FeGe₂Mn (Cm, monoclinic) by r²SCAN => density 7.24 g/cm^3, signed distance to the hull of all other phases (positive above) 86 meV per atom, cohesive energy per atom 3.95 eV atom⁻¹, total density of states (TDOS) at E_F 0.47 per eV per atom